1. fluorinated rutile TiO2(110), with 5.2 terminal F and 5.2 bridging F per nm², surface O atom (bonded to 3 Ti; 3.1 Å below the surface's top heavy atom; one of 6 alike): r2SCAN on r2SCAN+rVV10 geometries (remark: one of several forms of this termination; the surface is metastable, as it has a lower form) net Bader charge of the oxygen atom in the ground state -1.15 e, q_Bader(O) with the core hole (hole charge included) -0.75 e